When C2 Nb1 Si1 (space group P6_3mc, hexagonal) is calculated with HSE06, the density of states within about 0.2 eV of the Fermi energy is 0.328 states/eV per atom.

When WRu2Ni intermetallic (space group P4/mmm, tetragonal) is calculated with r²SCAN+rVV10, the density of states within about 0.2 eV of the Fermi energy is 0.514 states/eV per atom and the mean carrier speed at the Fermi energy is 5.080 10⁵ m/s.